Calculated properties

Crystal, Symmetry, System, Functional, Remark, Result
ScZr8, P6/mmm, "(10-10) surface, 7.4 Å film", DFT-PBEsol, -, N(E) within ~0.2 eV of E_F 1.678 states/eV per atom
Ga3InSeTe3, "P3m1, no. 156", "Hg substituting for Ga (site 1 of 3), 1-in-12 replacement", rev-vdW-DF2, "doubtful: the moment doesn't fit the electron count, so bands are partly filled on this k-mesh", calculated energy separation between the highest filled and lowest empty states 0.000 eV
Sc4SrZn5, "P4/mmm, no. 123", "(110) surface plane, 7.2-Å-thick slab", DFT-r2SCAN, -, surface energy per unit area 1.13 J/m²
AgInScY, "F-43m, no. 216", "neutral Sc on the Y site, 32-atom simulation cell, with respect to the elemental phases", PET-OMAD-S (machine-learned potential), -, formation enthalpy 0.09 eV
Bi4La8SnTe3, "R-3m, no. 166", "Sb substituting for Bi (site 1 of 2), 1-in-8 replacement", DFT-PBEsol, -, substitution energy -0.39 eV
CdHgSeTe, "P3m1, no. 156", "P substituting for Se (site 1 of 3), 1-in-9 replacement", MS-B86bl, doubtful: it includes the strain energy of another functional's geometry, substitution energy 1.40 eV
AlAsSeZn, "R3m, no. 160", "Br substituting for Se, 1-in-7 replacement", DFT-HSE06, -, calculated maximum gap around the Fermi energy 2.307 eV; calculated energy separation between the highest filled and lowest empty states 0.000 eV
AsCa2H, "P4/nmm, no. 129", "(100) surface plane, 8.7-Å-thick slab", PBEsol+D4+SOC, -, conduction band minimum below the vacuum level 1.72 eV
potarite (HgPd), -, "Au substituting for Pd, dopant: Au, 25%", DFT-r2SCAN, -, N(E) within ~0.4 eV of E_F 0.330 states/eV per atom
β-Cl3CrRb, -, "(100) surface plane, 12.0-Å-thick slab", HISS, not the ground state, VBM depth below vacuum 5.88 eV
CdMg2S2Se, "Cmc21, no. 36", -, DFT-HSE06, -, calculated minimum direct band gap 3.382 eV
ordered WSe0.5Te1.5, "P21/m, no. 11", -, TASK, -, calculated minimum direct band gap 1.175 eV